DFT results

NiCoSi$_{2}$ (No. 26), (010)-oriented surface, thickness t = 17.3 Å | r²SCAN+rVV10 | electronic DOS in a window of about ±0.2 eV centered on the Fermi energy: 0.371 states/eV per atom
NbPdCu4 (F-43m), neutral B interstitial, 24-atom cell, from the pure elements | rev-vdW-DF2 (remark: doubtful: it includes the strain energy of another functional's geometry) | ΔE$_{f}$: 1.71 eV
CeCuOS (P4/nmm), (100) surface, 3.8 Å film | PBEsol | highest spin magnetic moment among all atomic sites: 0.738 Bohr magnetons
Ru$_{2}$Mo$_{4}$NbTi (No. 166), (11-20)-oriented surface, thickness t = 11.0 Å | HSE06 | computed electronic band gap: 0.00 eV
ordered AlTe$_{0.5}$Se$_{0.5}$ (No. 156), Cd$_\text{Al}$ center (site 2 of 4), 1/16 substitution | HSE06+D3(BJ) (remark: doubtful: it includes the strain energy of another functional's geometry) | energy of substitution: 1.09 eV
Zr4Mo4SiGe3 (Pm) | PBEsol | atomic volume: 16.9 Å³/atom
InPt$_{8}$ (No. 139) | AM05 (remark: doubtful: it includes the strain energy of another functional's geometry) | formation enthalpy: -0.15 eV atom⁻¹
AgCu4In (F-43m), neutral Cu vacancy, 24-atom cell, from the pure elements | PBEsol | ΔE$_{f}$: 0.91 eV
TiHf$_{2}$C$_{2}$ (No. 12), (001)-oriented surface, thickness t = 17.6 Å | BEEF-vdW | electronic DOS in a window of about ±0.2 eV centered on the Fermi energy: 0.473 states/eV per atom
V$_{2}$Mn$_{2}$O$_{7}$ (No. 2), neutral Vac$_\text{V}$ center, supercell size: 66 atoms, reference: pure elements | r2SCAN (remark: doubtful) | ΔE$_{f}$: 8.52 eV
AuPd$_{2}$ (No. 139) | MS-PBEl | electronic DOS in a window of about ±0.4 eV centered on the Fermi energy: 1.221 states/eV per atom
CdCu$_{2}$GeS$_{3}$Te (No. 8), (010)-oriented surface, thickness t = 7.9 Å | r2SCAN | γ$_{surf}$: 0.47 J/m2
Pt2GeSi2 (P21/m) | HSE06 (remark: doubtful: it includes the strain energy of another functional's geometry) | formation enthalpy: -0.51 eV atom⁻¹
AlCuV, (001) surface slab, ~8 Å thick, outermost Cu replaced by Mn | PBEsol | vacuum work function: 3.86 eV
Sc4AsSe3 (Cmmm) | r2SCAN | electronic DOS in a window of about ±0.4 eV centered on the Fermi energy: 0.517 states/eV per atom
Al$_{4}$Cu$_{3}$Ag$_{2}$Ti (No. 8), (010)-oriented surface, thickness t = 8.3 Å | WC | electronic DOS in a window of about ±0.2 eV centered on the Fermi energy: 0.499 states/eV per atom
V$_{2}$Se$_{3}$ (No. 8), (010)-oriented surface, thickness t = 5.2 Å | MACE-MPA-0 (machine-learned potential) | γ$_{surf}$: 0.23 J/m2
CdCN$_{2}$ (No. 122), (110)-oriented surface, thickness t = 6.9 Å | r²SCAN+D3(BJ) | electron affinity χ: 3.28 eV
VPd2NiGe2 (P-4m2), (001) surface, 19.9 Å film | optB88-vdW | magnetic moment: 0.36 μ_B/atom
Sc3Zn2In (P4/mmm), Nb substituting for Sc (8-fold site), 1 in 12 | r2SCAN | energy of substitution: 1.06 eV
IrBaGe (No. 198), (001)-oriented surface, thickness t = 10.1 Å | PET-MAD-S 1.6 (machine-learned potential) | γ$_{surf}$: 1.02 J/m2
ordered Mg$_{0.5}$Hg$_{0.25}$Zn$_{0.25}$Se (No. 121) | WC | formation enthalpy: -0.83 eV atom⁻¹
AlAu$_{2}$ (No. 36) | AM05 | computed electronic band gap: 0.00 eV [observed: AlAu2 (phase not stated): band gap = 0 eV (metallic, no gap)]
Sc8AsP5S2 (Immm) | r2SCAN | electronic DOS in a window of about ±0.4 eV centered on the Fermi energy: 0.241 states/eV per atom | formation energy referenced to the Cmmm phases of Sc$_{4}$As$_{3}$S and Sc$_{4}$P$_{3}$S: 4.623 meV atom⁻¹
La2Cu2P3 (P-1), Sb substituting for P (8-fold site), 1 in 12 | HSE12s | electronic DOS in a window of about ±0.4 eV centered on the Fermi energy: 0.056 states/eV per atom
Ba2Mg4Sn3Sb (P-4m2) | BEEF-vdW (remark: doubtful) | electronic DOS in a window of about ±0.4 eV centered on the Fermi energy: 0.245 states/eV per atom
Ga$_{5}$CuPd$_{6}$ (No. 10), (001)-oriented surface, thickness t = 12.3 Å | HSE12s | computed electronic band gap: 0.00 eV
ScY$_{5}$AsS$_{5}$ (No. 1) | PET-MAD-S 1.6 (machine-learned potential) | S-wave velocity of the polycrystalline material: 3.087 km s⁻¹ | Debye temperature derived from elastic moduli: 370.4 K
CuSrSeF (No. 129) | HSE06 | formation enthalpy: -2.23 eV atom⁻¹
GaZr$_{4}$C (No. 124) | r2SCAN | mass per unit volume: 6.979 g/cm^3 | avg. NN distance r$_{NN}$: 2.581 angstrom | length of lattice vector a: 6.283 angstrom | c-axis length: 5.385 angstrom | mean interatomic distance between carbon and its 10 nearest neighbouring atoms: 2.585 angstrom
ZrSnS4 (Pmc21) | HSE06+D3 | computed minimum vertical band gap: 1.721 eV
ScFeAl2 (P4/mmm), neutral Sc-on-Al antisite, 32-atom cell, from the pure elements | MACE-MPA-0 (machine-learned potential) | ΔE$_{f}$: 0.86 eV